[PBEsol] ordered PbS0.5Se0.5 (space group Cmmm), substitutional Sn impurity at the Pb site (next to 2 S and 4 Se), 3.12% Sn-doped: theoretical HOMO-LUMO energy gap ΔE_HL = 0.056 eV
[r2SCAN] Al1 Ga2 In1 P4 (space group Pmm2), neutral P-on-In antisite defect, 32-atom simulation cell (remark: doubtful): theoretical HOMO-LUMO energy gap ΔE_HL = 0.341 eV